DFT results

PBEsol, harmonic run on CsLa2CuSe4 (Cmcm), element: Cu finished: minimum PBEsol ω_opt at Γ (< 0 if imaginary) = 33 1/cm, ω_max(Γ) (PBEsol, no NAC) = 202 1/cm, lowest cell-doubling zone-boundary phonon frequency from PBEsol (imaginary frequencies given as negative) = 20 1/cm, largest imaginary phonon frequency from PBEsol (shown as negative, 0 if none) = 0 1/cm, PBEsol highest phonon frequency ω_max = 215 1/cm, PBEsol mean phonon frequency ⟨ω⟩ = 113 1/cm
PBEsol, harmonic run on Ca₂HgMg₂ (I4/mmm, no. 139) finished: minimum PBEsol ω_opt at Γ (< 0 if imaginary) = 76 1/cm, ω_max(Γ) (PBEsol, no NAC) = 210 1/cm, lowest cell-doubling zone-boundary phonon frequency from PBEsol (imaginary frequencies given as negative) = 33 1/cm, largest imaginary phonon frequency from PBEsol (shown as negative, 0 if none) = 0 1/cm, PBEsol highest phonon frequency ω_max = 215 1/cm, PBEsol mean phonon frequency ⟨ω⟩ = 130 1/cm
PBEsol, harmonic run on IrSiSr (P2₁3, no. 198) finished: minimum PBEsol ω_opt at Γ (< 0 if imaginary) = 47 1/cm, ω_max(Γ) (PBEsol, no NAC) = 399 1/cm, lowest cell-doubling zone-boundary phonon frequency from PBEsol (imaginary frequencies given as negative) = 27 1/cm, largest imaginary phonon frequency from PBEsol (shown as negative, 0 if none) = 0 1/cm, PBEsol highest phonon frequency ω_max = 401 1/cm, PBEsol mean phonon frequency ⟨ω⟩ = 165 1/cm
PBEsol, harmonic run on ordered Hf₀.₅Zr₀.₂₅Ti₀.₂₅H (Cmmm, no. 65), element: H finished: minimum PBEsol ω_opt at Γ (< 0 if imaginary) = 89 1/cm, ω_max(Γ) (PBEsol, no NAC) = 1385 1/cm, lowest cell-doubling zone-boundary phonon frequency from PBEsol (imaginary frequencies given as negative) = 48 1/cm, largest imaginary phonon frequency from PBEsol (shown as negative, 0 if none) = 0 1/cm, PBEsol highest phonon frequency ω_max = 1391 1/cm, PBEsol mean phonon frequency ⟨ω⟩ = 715 1/cm
PBEsol, harmonic run on La3Al (Pm-3m) finished: minimum PBEsol ω_opt at Γ (< 0 if imaginary) = 42 1/cm, ω_max(Γ) (PBEsol, no NAC) = 158 1/cm, lowest cell-doubling zone-boundary phonon frequency from PBEsol (imaginary frequencies given as negative) = 36 1/cm, largest imaginary phonon frequency from PBEsol (shown as negative, 0 if none) = 0 1/cm, PBEsol highest phonon frequency ω_max = 191 1/cm, PBEsol mean phonon frequency ⟨ω⟩ = 92 1/cm
PBEsol, harmonic run on B₂KNbO₆ (Cc, no. 9) finished: minimum PBEsol ω_opt at Γ (< 0 if imaginary) = 53 1/cm, ω_max(Γ) (PBEsol, no NAC) = 1401 1/cm, lowest cell-doubling zone-boundary phonon frequency from PBEsol (imaginary frequencies given as negative) = 24 1/cm, largest imaginary phonon frequency from PBEsol (shown as negative, 0 if none) = 0 1/cm, PBEsol highest phonon frequency ω_max = 1495 1/cm, PBEsol mean phonon frequency ⟨ω⟩ = 499 1/cm
PBEsol, harmonic run on Cl₂CuK (I4/mcm, no. 140) finished: minimum PBEsol ω_opt at Γ (< 0 if imaginary) = -21 1/cm, ω_max(Γ) (PBEsol, no NAC) = 403 1/cm, lowest cell-doubling zone-boundary phonon frequency from PBEsol (imaginary frequencies given as negative) = -16 1/cm, largest imaginary phonon frequency from PBEsol (shown as negative, 0 if none) = -21 1/cm, PBEsol highest phonon frequency ω_max = 409 1/cm
PBEsol, harmonic run on PPt₅Tl (P4/mmm, no. 123) finished: minimum PBEsol ω_opt at Γ (< 0 if imaginary) = 51 1/cm, ω_max(Γ) (PBEsol, no NAC) = 347 1/cm, lowest cell-doubling zone-boundary phonon frequency from PBEsol (imaginary frequencies given as negative) = -27 1/cm, largest imaginary phonon frequency from PBEsol (shown as negative, 0 if none) = -27 1/cm, PBEsol highest phonon frequency ω_max = 349 1/cm
PBEsol, harmonic run on Hf₁₆Li₄Pd₁₇Sn₁₇ (I4̄, no. 82), element: Sn finished: minimum PBEsol ω_opt at Γ (< 0 if imaginary) = 58 1/cm, ω_max(Γ) (PBEsol, no NAC) = 465 1/cm, lowest cell-doubling zone-boundary phonon frequency from PBEsol (imaginary frequencies given as negative) = 31 1/cm, largest imaginary phonon frequency from PBEsol (shown as negative, 0 if none) = 0 1/cm, PBEsol highest phonon frequency ω_max = 466 1/cm, PBEsol mean phonon frequency ⟨ω⟩ = 156 1/cm
PBEsol, harmonic run on Zr2CN (R-3m) finished: minimum PBEsol ω_opt at Γ (< 0 if imaginary) = 173 1/cm, ω_max(Γ) (PBEsol, no NAC) = 631 1/cm, lowest cell-doubling zone-boundary phonon frequency from PBEsol (imaginary frequencies given as negative) = 121 1/cm, largest imaginary phonon frequency from PBEsol (shown as negative, 0 if none) = 0 1/cm, PBEsol highest phonon frequency ω_max = 638 1/cm, PBEsol mean phonon frequency ⟨ω⟩ = 364 1/cm
PBEsol, harmonic run on LiPSn (R3m, no. 160), element: Li finished: minimum PBEsol ω_opt at Γ (< 0 if imaginary) = 26 1/cm, ω_max(Γ) (PBEsol, no NAC) = 345 1/cm, lowest cell-doubling zone-boundary phonon frequency from PBEsol (imaginary frequencies given as negative) = 11 1/cm, largest imaginary phonon frequency from PBEsol (shown as negative, 0 if none) = 0 1/cm, PBEsol highest phonon frequency ω_max = 361 1/cm, PBEsol mean phonon frequency ⟨ω⟩ = 188 1/cm
PBEsol, harmonic run on HV₂ (P4₂/nnm, no. 134), element: H finished: minimum PBEsol ω_opt at Γ (< 0 if imaginary) = 170 1/cm, ω_max(Γ) (PBEsol, no NAC) = 1733 1/cm, lowest cell-doubling zone-boundary phonon frequency from PBEsol (imaginary frequencies given as negative) = 116 1/cm, largest imaginary phonon frequency from PBEsol (shown as negative, 0 if none) = 0 1/cm, PBEsol highest phonon frequency ω_max = 1736 1/cm, PBEsol mean phonon frequency ⟨ω⟩ = 652 1/cm
PBEsol, harmonic run on Ac₂CsCuS₃Se (Cmcm, no. 63), element: Cu finished: minimum PBEsol ω_opt at Γ (< 0 if imaginary) = 34 1/cm, ω_max(Γ) (PBEsol, no NAC) = 323 1/cm, lowest cell-doubling zone-boundary phonon frequency from PBEsol (imaginary frequencies given as negative) = 21 1/cm, largest imaginary phonon frequency from PBEsol (shown as negative, 0 if none) = 0 1/cm, PBEsol highest phonon frequency ω_max = 330 1/cm, PBEsol mean phonon frequency ⟨ω⟩ = 135 1/cm
PBEsol, harmonic run on AsGe₂Li₃Sc₃ (P6̄2m, no. 189), element: As finished: minimum PBEsol ω_opt at Γ (< 0 if imaginary) = 117 1/cm, ω_max(Γ) (PBEsol, no NAC) = 476 1/cm, lowest cell-doubling zone-boundary phonon frequency from PBEsol (imaginary frequencies given as negative) = 52 1/cm, largest imaginary phonon frequency from PBEsol (shown as negative, 0 if none) = 0 1/cm, PBEsol highest phonon frequency ω_max = 481 1/cm, PBEsol mean phonon frequency ⟨ω⟩ = 240 1/cm
PBEsol, harmonic run on CoF₄Li₂ (C2/m, no. 12) finished: minimum PBEsol ω_opt at Γ (< 0 if imaginary) = 114 1/cm, ω_max(Γ) (PBEsol, no NAC) = 524 1/cm, lowest cell-doubling zone-boundary phonon frequency from PBEsol (imaginary frequencies given as negative) = 44 1/cm, largest imaginary phonon frequency from PBEsol (shown as negative, 0 if none) = 0 1/cm, PBEsol highest phonon frequency ω_max = 616 1/cm, PBEsol mean phonon frequency ⟨ω⟩ = 292 1/cm
PBEsol, harmonic run on KNaO₄S (P3m1, no. 156) finished: minimum PBEsol ω_opt at Γ (< 0 if imaginary) = -111 1/cm, ω_max(Γ) (PBEsol, no NAC) = 1186 1/cm, lowest cell-doubling zone-boundary phonon frequency from PBEsol (imaginary frequencies given as negative) = -111 1/cm, largest imaginary phonon frequency from PBEsol (shown as negative, 0 if none) = -111 1/cm, PBEsol highest phonon frequency ω_max = 1225 1/cm